When the gas-phase dissociative ionization e⁻ + GaMe3(OH2) → GaMe3⁺ + H2O + 2 e⁻ is calculated with PBE0-D3(BJ)//ωB97X-D3(BJ) (remark: not checked against measurements), the thermochemical threshold E$_{th}$(0 K) is 8.80 eV.
When an O atom (bonded to 1 In and 3 Zn; 2.74 Å from the defect) at an O vacancy holding two H (charge 0; as two H on metals; the missing O was bonded to 1 In and 3 Zn; nearest metals Zn at 1.9 Å, Zn at 2.1 Å, Zn at 2.2 Å, In at 2.3 Å and Zn at 3.0 Å) in amorphous InZnO_x (In/Zn = 1/3) is calculated with r2SCAN (remark: such values missed their lab check; a learned potential made the glass), the ¹⁷O NMR quadrupolar coupling parameter C_Q is -2.03 MHz and the electric-field-gradient (EFG) asymmetry η is 0.79.
When NO adsorbed on W(110), with half a layer of O in threefold hollows (2×1) (coverage 0.88 per nm², intact) is calculated with r2SCAN+rVV10, the Q$_{Bader}$(adsorbate), net is -1.42 e, the work function change upon adsorption is 0.28 eV and the absolute Hirshfeld spin moment of the adsorbate is 0.00 μB.
We ran optB88-vdW//r2SCAN+rVV10 on the reaction [CH3O3S]* + HfCp(NMe2)3 → NMe2* + [CH3O3S]Hf(C5H5)(NMe2)2* (HfCp(NMe2)3 = (cyclopentadienyl)tris(dimethylamido)hafnium) at a full inhibitor layer of methanesulfonic acid (bound by MeSO3H → CH3SO3* + ½ H2; 5.4 per nm²), less one molecule per cell, on bare Cu(111) (1.48 nm² cell) (remark: not checked against measurements; an unconfirmed saddle; the reference layer relaxed to a lower form) and found that its transition-state level, with the zero of energy at the separated reactants is 0.57 eV and its activation barrier from the adsorbed state is 1.63 eV.
We ran detailed balance with unit sticking on optB88-vdW//rev-vdW-DF2 on Zn(C$_2$H$_5$)(acac)(ads) on Rh(111) (acac: acetylacetonate) (remark: the same calculation in rev-vdW-DF2 missed its lab check on binding energies) and found that its log10(k$_d$/s⁻¹) for desorption at 200 °C is -5.3, its log10(k$_d$/s⁻¹) for desorption at 300 °C is -0.9 and its log10(k$_d$/s⁻¹) for desorption at 400 °C is 2.2.
When the gas-phase reaction CH3CH(CH3)CH(CH3)CH3 → CH3CH(CH3)CHCH3 + CH3 is calculated with rev-vdW-DF2//PBE0-D3(BJ) (remark: not checked against measurements), the enthalpy change for the reaction at 298 K is 351.9 kJ mol⁻¹.
When TiO$_2$ (anatase, 8 f.u.) with Ti partially replaced by 4 In and 4 Ta (lowest arrangement found, stress-free, space group P2/c, the ideal anatase cell's axes a ≤ b) is calculated with LDA (remark: the same calculation in r2SCAN+rVV10 missed its lab check), the a-axis soft-mode frequency is 215 cm^-1, the frequency of the soft mode polarized along b is 215 cm^-1, the frequency of the soft mode polarized along c is 275 cm^-1, the soft-mode fraction of the ionic dielectric constant along a is 0.12, the proportion of the ionic dielectric response along b arising from the soft phonon is 0.12 and the c-axis soft-mode contribution normalized to the c-axis ionic dielectric constant is 0.11.
When the reaction PHC(CH3)3* → PC(CH3)3* + H* (decomposition of an adsorbed fragment; the group's H moves to a surface Si atom that is three or more bonds from its site, and its P atom bonds to a surface Si atom that is two bonds from its site) at the two atoms of one dimer (Si-PHC(CH3)3 and Si-H) on otherwise unpassivated Si(001)-(2×1) (2.36 nm² cell) is calculated with transition-state theory on rev-vdW-DF2//r2SCAN+rVV10 (remark: r2SCAN+rVV10 missed its lab check on barriers), the decadic logarithm of the kinetic constant for passing over the barrier, k in s⁻¹, at 400 °C is 6.5, the decadic logarithm of the kinetic constant for passing over the barrier, k in s⁻¹, at 600 °C is 8.0, the decadic logarithm of the kinetic constant for passing over the barrier, k in s⁻¹, at 800 °C is 8.9 and the decadic logarithm of the kinetic constant for passing over the barrier, k in s⁻¹, at 1000 °C is 9.5.
We ran rev-vdW-DF2 on the reaction cyclo[C(CHCH2)CH(O)CHCHCHCH]* → cyclo[C(CHCH)CH(O)CHCHCHCH]* + H* on Ru(10-15) (remark: this method missed its lab check) and found that its barrier height from the adsorbed reactant to the transition state is 0.79 eV.
We ran PBEsol + a Boltzmann size-effect model on B19 AuCd in Pmma (averaged over orientations, single crystal with fully diffuse surfaces) (remark: not checked against measurements; its bulk resistivity comes from a calculation that missed its lab check) and found that its line resistivity at 295 K (5 nm CD, aspect ratio 1) is 23.6 μΩ-cm, its line resistivity at 295 K (10 nm CD, aspect ratio 1) is 14.8 μΩ-cm, its line resistivity at 295 K (20 nm CD, aspect ratio 1) is 10.3 μΩ-cm and its line resistivity at 295 K (50 nm CD, aspect ratio 1) is 7.62 μΩ-cm.
When Mo(110) with adsorbed SiOH is calculated with RPBE//rev-vdW-DF2 (remark: the same calculation in rev-vdW-DF2 missed its lab check), the formation energy relative to H$_2$O(g), SiH$_4$(g) and H$_2$(g) is -1.82 eV.
When the reaction B-O + HF → B-F + H-O of one molecule with one B-O bond in borophosphosilicate glass with three B and two P to 14 Si (modelled as Si28B6P4O75) (at one 1.36 Å bond picked for a low transition state, with the attacked B bonded to 3 O, and the leaving O to 1 B and 1 Si at an angle of 139° to the bond) is calculated with r2SCAN on r2SCAN+rVV10 geometries (remark: the same calculation in r2SCAN+rVV10 missed its lab check on reaction energies; the glass is a bond-switching model; the attacked bond doesn't fully break), the product-state energy with the free molecule plus empty glass as the zero of energy (negative = more stable) is -0.18 eV.
We ran transition-state theory on HSE06-D3(BJ)//r2SCAN+rVV10 on the reaction O-H* + HfCp(NMe2)3 → O-Hf(C5H5)(NMe2)2* + HNMe2 (HfCp(NMe2)3 = (cyclopentadienyl)tris(dimethylamido)hafnium) at a full inhibitor layer of butylamine (bound by BuNH2 + OH* → C4H10N* + H2O; 4.2 per nm²), less one molecule per cell, on a-HfO$_2$ with a surface OH coverage of 6.7 per nm² (1.19 nm² cell, gas at 10 Pa) (remark: not checked against measurements; a surface atom is drawn up, over an unknown barrier; from a constrained structure, not a true saddle; one patch of a glass that a learned potential made; the top may be a constrained point on the way into the layer; with estimated vibrations) and found that its lg(k/s⁻¹) for the reaction starting from the adsorbed state, 250 °C is -5.8.
We ran r2SCAN on an O atom (bonded to 1 Ga and 2 Zn; 3.33 Å from the defect) at interstitial H (charge -1; as H on metal; nearest metals In at 1.8 Å, Ga at 2.4 Å, Zn at 2.6 Å, Zn at 2.7 Å and Ga at 3.3 Å) in amorphous In-Ga-Zn oxide (In:Ga:Zn = 1:1:4) (remark: not checked against measurements; a learned potential made the glass; usually not the lowest form at this charge; without the cell's charged background, about 0.2 eV higher per unit of positive charge; with the core hole its sign may differ) and found that its initial-state chemical shift of the O 1s binding energy from its mean in the defect-free film is -0.33 eV and its initial-state chemical shift of the O 1s XPS binding energy from the same atom's defect-free value is -0.06 eV.
When the point defect N$_{i}$ in rhombohedral yttrium oxide fluoride in R$\bar{3}$m, no. 166 (with the pure elements as reservoirs) is calculated with rev-vdW-DF2 with HSE06 band edges (remark: a lower state may be missing; not checked against measurements), the formation energy with the Fermi level at midgap is 3.95 eV and the lowest-formation-energy charge state at midgap is -1 e.
When the point defect C$_{i}$ in β-gallium sesquioxide in C2/m, no. 12 (net spin 1 μB at charge +3 and 0 μB at charge +2, in a metastable form at charge +3) is calculated with HISS (remark: one charge is never the lowest (negative U); the host also self-traps holes; such values missed their lab check), the vertical optical ionization energy, hole to the valence band, initial charge state +3 is 4.15 eV.